formula & symmetry & system & lab value & functional & remark & result \\
\hline
Sc2Mn2O7 & Fd-3m & Ti substituting for Sc, 1 in 8 & - & DFT (r2SCAN) & - & cell parameter a 9.600 Å; average distance from the impurity site to the 8 nearest atoms 2.253 Å; atomic volume change ΔΩ/Ω_0 0.732 % \\
Sc3Rh2Al & P4/mmm & - & - & DFT (r2SCAN) & - & cell parameter a 3.249 Å; lattice constant c 9.932 Å \\
La2Zr2O7 pyrochlore & - & point defect Lu_La, substituted fraction x = 1/8 & - & DFT (PBEsol) & - & cell parameter a 10.71 Å; average distance from the impurity site to the 8 nearest atoms 2.541 Å; atomic volume change ΔΩ/Ω_0 -0.662 % \\
moncheite (PtTe2) & - & point defect Ge_Te, substituted fraction x = 1/18 & - & DFT (r2SCAN) & - & cell parameter a 4.041 Å; lattice constant c 5.422 Å; average distance from the impurity site to the 3 nearest atoms 2.571 Å; atomic volume change ΔΩ/Ω_0 -2.252 % \\
HfTiZn2 & P4/mmm & - & - & DFT (r2SCAN) & - & cell parameter a 3.207 Å; lattice constant c 6.381 Å \\
LiMnF4 & P2_1/c & - & - & hybrid DFT (HSE06) & - & cell parameter a 5.444 Å; lattice constant b 4.659 Å; lattice constant c 5.743 Å; ρ 3.429 g/cm3; average nearest-neighbor distance 1.871 Å; β (conventional cell) 113.5 degrees \\
NbMo7 & R-3m & point defect Sc_Nb, substituted fraction x = 1/4 & - & DFT (r2SCAN) & - & cell parameter a 8.958 Å; lattice constant c 10.99 Å; average distance from the impurity site to the 8 nearest atoms 2.791 Å; atomic volume change ΔΩ/Ω_0 0.162 % \\
1T-NbS2 & P-3m1 & Pt substituting for Nb, 1 in 9 & - & r²SCAN+D3(BJ) & - & cell parameter a 3.401 Å; lattice constant c 5.796 Å; average distance from the impurity site to the 6 nearest atoms 2.391 Å; atomic volume change ΔΩ/Ω_0 0.293 % \\
h-BN & P6_3/mmc & point defect Ga_B, 12.5% Ga-doped & - & r²SCAN+rVV10 & - & cell parameter a 2.557 Å; lattice constant c 6.232 Å; average distance from the impurity site to the 3 nearest atoms 1.777 Å; atomic volume change ΔΩ/Ω_0 -0.164 % \\
Sc2TeSe & P-6m2 & - & - & DFT (r2SCAN) & - & cell parameter a 3.956 Å; lattice constant c 6.817 Å \\
IrPt3Ge4 & Pm & - & - & DFT (r2SCAN) & - & cell parameter a 5.653 Å; lattice constant b 3.702 Å; lattice constant c 6.159 Å \\
UO2F2 & R-3m & - & a = 4.201, c = 15.669 Å, density = 6.37 g/cm³ (computed from X-ray data) & r²SCAN+D3(BJ) & - & cell parameter a 4.213 Å; lattice constant c 15.35 Å; ρ 6.503 g/cm3; average nearest-neighbor distance 2.021 Å; mean interlayer d-spacing 5.116 Å \\
delta-Al3Ni2 & P-3m1 & point defect Sc_Al (6-fold site), substituted fraction x = 1/18 & - & DFT (r2SCAN) & - & cell parameter a 4.039 Å; lattice constant c 4.879 Å; average distance from the impurity site to the 6 nearest atoms 2.494 Å; atomic volume change ΔΩ/Ω_0 2.020 % \\
Zr2CuAl5 & Pbam & point defect Ta_Zr, substituted fraction x = 1/8 & - & DFT (r2SCAN) & - & cell parameter a 5.698 Å; lattice constant b 11.35 Å; lattice constant c 4.044 Å; average distance from the impurity site to the 12 nearest atoms 2.819 Å; atomic volume change ΔΩ/Ω_0 -1.243 % \\
Ta2Pt9Ni & P4/mmm & - & - & DFT (r2SCAN) & - & cell parameter a 3.952 Å; lattice constant c 11.71 Å \\
Cu5Sb & C2/m & - & - & DFT (r2SCAN) & - & cell parameter a 8.169 Å; lattice constant b 3.770 Å; lattice constant c 5.457 Å \\
CrB-type NbB & - & point defect S_B, substituted fraction x = 1/14 & - & DFT (r2SCAN) & - & cell parameter a 3.313 Å; lattice constant b 8.765 Å; lattice constant c 3.201 Å; average distance from the impurity site to the 2 nearest atoms 2.174 Å; atomic volume change ΔΩ/Ω_0 1.755 % \\
TaP & I4_1md & point defect Nb_Ta, 25% Nb-doped & - & DFT (r2SCAN) & - & cell parameter a 3.329 Å; lattice constant c 11.40 Å; average distance from the impurity site to the 6 nearest atoms 2.536 Å; atomic volume change ΔΩ/Ω_0 0.190 % \\
In2Si2O7 & C2/m & point defect Se_In, substituted fraction x = 1/6 & - & DFT (r2SCAN) & - & cell parameter a 6.737 Å; lattice constant b 8.649 Å; lattice constant c 4.656 Å; average distance from the impurity site to the 6 nearest atoms 2.289 Å; atomic volume change ΔΩ/Ω_0 0.014 % \\
CdHgS2 & Pna21 & P substituting for S (site 2 of 2), 1 in 16 & - & DFT (r2SCAN) & - & cell parameter a 7.214 Å; lattice constant b 8.327 Å; lattice constant c 6.840 Å; average distance from the impurity site to the 4 nearest atoms 2.474 Å; atomic volume change ΔΩ/Ω_0 -0.161 % \\
RbLiO & Pnma & point defect Se_O, substituted fraction x = 1/8 & - & hybrid DFT (HSE06) & - & cell parameter a 6.754 Å; lattice constant b 3.585 Å; lattice constant c 9.340 Å; average distance from the impurity site to the 3 nearest atoms 2.449 Å; atomic volume change ΔΩ/Ω_0 10.56 % \\
Pd2Au7CuSn6 & Pm & - & - & DFT (r2SCAN) & doubtful: the cells may differ in a second way, such as a distortion that only some of them made, so their differences needn't come from the stated change & cell parameter a 7.890 Å; lattice constant b 4.356 Å; lattice constant c 9.658 Å \\
KNa2Sb & Fm-3m & - & a = 7.727 Å (X-ray diffraction) & DFT (PBEsol) & - & cell parameter a 7.686 Å; ρ 3.026 g/cm3; average nearest-neighbor distance 3.328 Å; smallest interatomic separation 3.328 Å \\
TiPd2Zn & I4/mmm & point defect Nb_Ti, substituted fraction x = 1/8 & - & DFT (r2SCAN) & - & cell parameter a 3.954 Å; lattice constant c 7.479 Å; average distance from the impurity site to the 12 nearest atoms 2.761 Å; atomic volume change ΔΩ/Ω_0 0.570 % \\
tetragonal Pt3Al & P4/mbm & point defect Be_Pt (site 3 of 3), substituted fraction x = 1/24 & - & DFT (r2SCAN) & - & cell parameter a 5.435 Å; lattice constant c 7.899 Å; average distance from the impurity site to the 12 nearest atoms 2.670 Å; atomic volume change ΔΩ/Ω_0 -1.130 % \\
Sn3Ge4 & P-1 & point defect Tl_Sn (site 3 of 3), substituted fraction x = 1/12 & - & DFT (r2SCAN) & - & cell parameter a 4.269 Å; lattice constant b 7.442 Å; lattice constant c 12.95 Å; average distance from the impurity site to the 4 nearest atoms 2.678 Å; atomic volume change ΔΩ/Ω_0 0.331 % \\
W3Ag & Pm-3m & Cr substituting for W, 1 in 24 & - & DFT (r2SCAN) & - & cell parameter a 3.980 Å; average distance from the impurity site to the 12 nearest atoms 2.785 Å; atomic volume change ΔΩ/Ω_0 -0.721 % \\
Hg4SSe3 & P3m1 & - & - & DFT (r2SCAN) & - & cell parameter a 4.332 Å; lattice constant c 14.19 Å \\
hexagonal CrSi2 & - & point defect Ca_Cr, substituted fraction x = 1/9 & - & DFT (r2SCAN) & - & cell parameter a 4.478 Å; lattice constant c 6.370 Å; average distance from the impurity site to the 10 nearest atoms 2.639 Å; atomic volume change ΔΩ/Ω_0 6.114 % \\
MgHgZnS3 & C2 & Sb substituting for Hg, 1 in 5 & - & DFT (r2SCAN) & - & cell parameter a 5.610 Å; lattice constant b 17.56 Å; lattice constant c 3.966 Å; average distance from the impurity site to the 4 nearest atoms 2.770 Å; atomic volume change ΔΩ/Ω_0 1.726 % \\
HfTiVSe6 & - & sheet & - & DFT (r2SCAN) & - & cell parameter a 3.593 Å; lattice constant b 18.61 Å; z_max − z_min of the atomic positions 3.168 Å \\
Y3Sb2S & P-3m1 & Sn substituting for Sb, 1 in 8 & - & DFT (r2SCAN) & - & cell parameter a 4.246 Å; lattice constant c 10.36 Å; average distance from the impurity site to the 6 nearest atoms 3.025 Å; atomic volume change ΔΩ/Ω_0 0.408 % \\